At the r2SCAN+rVV10 level, Ca and Si co-doped wurtzite AlN (25% and 25% of cation sites, respectively) (stress-free, one quasi-random Al24Ca12Si12N48 cell) shows an effective coordination number of Al of 3.8, a d$_{mean}$(Al), bond length of 1.899 Å, an effective coordination number of Ca of 4.1, a d$_{mean}$(Ca), bond length of 2.286 Å, an effective coordination number of Si of 3.6 and a d$_{mean}$(Si), bond length of 1.757 Å.
According to r2SCAN+rVV10, neodymium-doped AlN, hexagonal BN-like polymorph with planarity enforced, 25% cation-site doping (stress-free, one quasi-random Al36Nd12N48 cell) has an effective coordination number of Al of 4.0, a d$_{mean}$(Al), bond length of 1.952 Å, an effective coordination number of Nd of 4.5, a d$_{mean}$(Nd), bond length of 2.325 Å, an effective coordination number of N of 3.5 and a d$_{mean}$(N), bond length of 1.973 Å.
At the r2SCAN+rVV10 level, NaCl-type Al$_{0.75}$Sc$_{0.25}$N with Zr on 12.5% of cation sites, compensated by 4.17% cation-site vacancies (stress-free, one quasi-random Al28Sc12Zr6N48 cell) shows an effective coordination number of Al of 5.7, a d$_{mean}$(Al), bond length of 2.067 Å, an effective coordination number of Sc of 5.8, a d$_{mean}$(Sc), bond length of 2.178 Å, an effective coordination number of Zr of 5.8 and a d$_{mean}$(Zr), bond length of 2.168 Å.
According to r2SCAN+rVV10, tetragonal (P42/nmc) Hf0.5Zr0.5O2 with Al on 6.25% of the cation sites and compensating vacancies on 1.56% of the O sites (clamped to the polar phase's (001) plane at +1% biaxial strain, in its own lowest orientation, one quasi-random Hf15Zr15Al2O63 cell) (remark: the tetragonal cell is distorted, and is tetragonal only on average) has an effective coordination number of Al of 4.0, a d$_{mean}$(Al), bond length of 1.815 Å, an effective coordination number of Hf of 6.1, a d$_{mean}$(Hf), bond length of 2.107 Å, an effective coordination number of Zr of 6.5 and a d$_{mean}$(Zr), bond length of 2.146 Å.